Simulation summary

Compound, Space group, Case, Theory, Change in relaxation volume upon pair formation [Å3], Greatest distance moved by a host atom [Å], Mg Bader charge [e], Shortest Mg-Ru interatomic distance [Å], Mg off-site displacement [Å], O Bader charge [e]
Ru, No. 194, "Mg_Ru-O_i pair, 96-site cell, d_pair = 3.91 Å, 1 host neighbor in common, CN(O–Ru) = 4", r2SCAN, -0.4, 0.37, 1.53, 2.57, 0.06, -0.96